First-principles data

GdSn₂TaV₈O₂₈ (P2₁/c) by r2SCAN (remark: the magnetic order is undecided) => largest atomic moment 6.84 μB, magnetisation 0.12 T, lead of parallel spins over the best other order 0.0 meV per magnetic atom
Al₇Cr₈Sb₈PoO₄₈ (Cmm2) by r2SCAN+U (remark: the magnetic order is undecided) => largest atomic moment 2.18 μB, magnetisation 0.27 T, size of the spin polarisation at Fermi level 100 %, lead of parallel spins over the best other order 1 meV per magnetic atom
Th₂CoSi₃ (P6/mmm) by r2SCAN (remark: the magnetic order is undecided) => largest atomic moment 0.29 μB, magnetisation 0.00 T, size of the spin polarisation at Fermi level 0.00 %, lead of parallel spins over the best other order -1 meV per magnetic atom
GdZr₇O₁₅F (P1) by r2SCAN (remark: the magnetic order is undecided) => largest atomic moment 6.82 μB, magnetisation 0.28 T, lead of parallel spins over the best other order 0.0 meV per magnetic atom
LaMn2AsN (Cmcm) by r2SCAN => largest atomic moment 3.12 μB, magnetisation 0.00 T, size of the spin polarisation at Fermi level 0.00 %, lead of parallel spins over the best other order -259 meV per magnetic atom
Ag₈Ru₈O₂₇ (P1) by r2SCAN (remark: the magnetic order is undecided) => largest atomic moment 1.05 μB, magnetisation 0.09 T, size of the spin polarisation at Fermi level 21 %
SrGdAlO₄ (Cmcm) by r2SCAN => largest atomic moment 6.87 μB, magnetisation 0.00 T, lead of parallel spins over the best other order -1 meV per magnetic atom
MnPt₄Al₃ (I4/mmm) by r2SCAN => largest atomic moment 3.97 μB, magnetisation 0.00 T, size of the spin polarisation at Fermi level 0.00 %, lead of parallel spins over the best other order -167 meV per magnetic atom
LaBiMnO₆ (P3̄1c) by r2SCAN => largest atomic moment 2.49 μB, magnetisation 0.00 T, lead of parallel spins over the best other order -9 meV per magnetic atom
Sc₃Nb₃F₂₀ (P1) by r2SCAN => largest atomic moment 0.97 μB, magnetisation 0.00 T, lead of parallel spins over the best other order -1.2 meV per magnetic atom
Ca15Eu(O2)16 (I4/mmm) by PBE0 (remark: the magnetic order is undecided) => largest atomic moment 6.79 μB, magnetisation 0.14 T
AlCrO₃ (P6₃/mmc) by r2SCAN => largest atomic moment 2.46 μB, magnetisation 0.00 T, lead of parallel spins over the best other order -5 meV per magnetic atom
Y₂ScTiGe₂ (P4₂/mmc) by r2SCAN => largest atomic moment 1.29 μB, magnetisation 0.26 T, size of the spin polarisation at Fermi level 61 %, lead of parallel spins over the best other order 70 meV per magnetic atom
Al₃CrO₆ (R3) by r2SCAN+U => largest atomic moment 2.42 μB, magnetisation 0.00 T, lead of parallel spins over the best other order -1.6 meV per magnetic atom
Ca₃GdCuPd₁₁O₁₆ (Cm) by r2SCAN (remark: the magnetic order is undecided) => largest atomic moment 6.89 μB, magnetisation 0.21 T, size of the spin polarisation at Fermi level 2 %
Co5Ir2Pd8 (I4/m) by r2SCAN => largest atomic moment 2.27 μB, magnetisation 0.84 T, size of the spin polarisation at Fermi level 38 %, lead of parallel spins over the best other order 34 meV per magnetic atom